Computed values

Calculations on Ga$_{4}$Pt$_{4}$YLa (P4mm) (+2% biaxial strain in the (001) plane, other dimensions held) with PBE (remark: doubtful) yield a density of states at the Fermi level of 0.671 states/eV per atom. With PBE, we obtain for Y$_{2}$MgTe$_{4}$ (P$\bar{6}$m2) (+2% biaxial strain in the (0001) plane) a lattice constant a of 5.326 Å, a lattice constant c of 11.97 Å, a density of 4.024 g/cm³, a mean distance to the nearest neighbour of 2.884 Å, a shortest distance from Mg to its first shell of neighbours of 2.876 Å and a longest distance from Mg to its first shell of neighbours of 3.075 Å. Calculations on CSn3O8 (R3m) with SevenNet-l3i5+D3(BJ) (machine-learned potential) yield a formation energy of -0.95 eV/atom. With LDA, we obtain for cubic aluminum phosphide (+3.6% uniaxial strain along [110], other dimensions held) (remark: doubtful: the result may have an error that comes from the set-up or the analysis) a mean electron effective mass of 0.34 m_e. With r2SCAN, we obtain for ZrTi$_{2}$PbO$_{6}$ (R32) a net magnetic moment of 0.20 μB/atom. With r2SCAN, we obtain for WSiC$_{2}$ (P6$_{3}$mc) (+3% biaxial strain in the (0001) plane) a calculated band gap of 0.00 eV. With PBEsol, we obtain for a sheet of gallium(II) sulfide (remark: without LO-TO splitting) a highest zone-center phonon frequency of 359 cm-1. With optB86b-vdW, we obtain for MoV$_{2}$NbS$_{6}$ (R3) (remark: doubtful: it includes the strain energy of another functional's geometry) a formation energy of -1.02 eV/atom. Calculations on ordered In$_{0.5}$Al$_{1.5}$O$_{3}$ (R32) (R3 order with 38% unlike pairs) with LDA yield a mean electron effective mass of 0.35 m_e. Calculations on a sheet of ordered GeSTe$_{0.75}$Se$_{0.25}$ with PBEsol (remark: doubtful) yield a work function of 4.54 eV. With PBE, we obtain for AlCo$_{2}$CuO$_{4}$ (C2/m) (+2% biaxial strain in the (001) plane, other dimensions held) a mean distance to the nearest neighbour of 1.922 Å, a shortest distance from Al to its first shell of neighbours of 1.910 Å and a longest distance from Al to its first shell of neighbours of 1.910 Å. With r2SCAN, we obtain for Ga$_{2}$CuInO$_{4}$ (P$\bar{6}$m2) a lowest optical phonon at the zone centre (negative if imaginary) of 53.90 cm⁻¹.